crystal  space group  system  functional  remark  ionization potential [eV]  experimental value
(110) CuAl₅S₈ thiospinel surface  -  outermost layer S (out of AlS₂), subsurface AlS (out of AlS₂) and CuAl₃S₄, from the bulk band edges  r2SCAN meta-GGA  -  5.81  -
(110) Mg₆Ge₂Si surface  Immm  outermost layer 3 Mg, subsurface Ge₂Si, from the bulk band edges  r2SCAN meta-GGA  -  3.23  -
LaGaOSe2  Pca21  (010) surface, ending in Se over Ga, from the bulk band edges  HSE06 hybrid DFT  -  7.29  -
(100) CdRh₂O₄ surface  Fd3̄m  outermost layer a half-occupied layer of Cd, subsurface 2 O, from the bulk band edges  r2SCAN meta-GGA  -  4.62  -
RbBaTaS4  Pnma  (100) surface, ending in Rb over 2 S, S, Ta and BaS, from the bulk band edges  r2SCAN+rVV10  -  5.59  -
(101̄) Y₂MnCrO₆ surface  P2₁/c  outermost layer 2 O, subsurface O, from the bulk band edges  HSE06 hybrid DFT  -  5.86  -
(110) vacancy-ordered double perovskite cesium tin(IV) chloride surface  -  outermost layer 2 Cl, subsurface Cs₂SnCl₂, from the bulk band edges  HSE06 hybrid DFT  -  8.26  -
(0001) LiScS₂ surface  R3̄m  outermost layer a half-occupied layer of Li, subsurface S, from the bulk band edges  r2SCAN meta-GGA  -  4.42  -
lanthanum diarsenide (LaAs₂)  P2₁/c  (121̄) surface plane, outermost layer La, subsurface LaAs₃, from the bulk band edges  HSE06 hybrid DFT  -  3.71  -
(010) Ba₄InNbO₈ surface  Cmmm  outermost layer O, subsurface Ba₂O, from the bulk band edges  HSE06 hybrid DFT  -  4.54  -
(101̄1) La₅Si₃O₁₃ surface  P6₃/m  outermost layer a half-occupied layer of O, subsurface La, O, a half-occupied layer of O and LaSiO, from the bulk band edges  r2SCAN meta-GGA  -  2.84  -
(100) Ag₄(SO₄)Te surface  P2₁3  outermost layer 2 O, subsurface Ag, from the bulk band edges  HSE06 hybrid DFT  -  6.86  -
hexacelsian (barium aluminosilicate)  P3̄  (0001) surface plane, outermost layer a half-occupied layer of Ba, subsurface 3 O, from the bulk band edges  r2SCAN meta-GGA  -  5.47  -
(010) BaO₃ surface  Aea2  outermost layer O, subsurface BaO, from the bulk band edges  r2SCAN meta-GGA  -  4.82  -
(110) BaSrCu₂O₄ surface  Amm2  outermost layer BaSrCu₂O₄, subsurface BaSrCu₂O₄, from the bulk band edges  r2SCAN meta-GGA  -  3.72  -
(010) MgNi₄O₅(O₂)₂ surface  P2/c  outermost layer 2 O, subsurface 2 O and Mg, from the bulk band edges  r2SCAN meta-GGA  -  5.80  -
(110) ZnBeTe₂ surface  Pmn2₁  outermost layer ZnBeTe₂, subsurface ZnBeTe₂, from the bulk band edges  r2SCAN+rVV10  -  5.22  -
Mg3ZnO4  P-43m  (110) surface, ending in Mg2O2 over MgZnO2, from the bulk band edges  HSE06 hybrid DFT  -  6.67  -
(101̄4) SrMn(SO₄)₂ surface  R3̄  outermost layer O, subsurface O and O, from the bulk band edges  r2SCAN+U  -  6.92  -
barium trisulfide (BaS₃)  P4̄2₁m  (100) surface plane, outermost layer S, subsurface BaS, from the bulk band edges  HSE06 hybrid DFT  -  5.96  -
(101) rutile-type zinc difluoride surface  -  outermost layer F, subsurface Zn, from the bulk band edges  HSE06 hybrid DFT  -  9.85  -
(010) Ba₃P₂O surface  Pbam  outermost layer Ba, subsurface O, from the bulk band edges  r2SCAN+rVV10  The ionisation energy lies outside the usual range, so it may be wrong  1.42  -
(110) AgMg₂GaSe₄ surface  I4̄2m  outermost layer Se, subsurface 2 Mg, from the bulk band edges  r2SCAN+rVV10  -  6.09  -
(110) cubic potassium antimonide surface  Fm3̄m  outermost layer K₃Sb, subsurface K₃Sb, from the bulk band edges  r2SCAN+rVV10  -  3.15  K3Sb (phase not stated): ionisation energy = 2.6 eV (film, effective photoemission threshold of photocathode)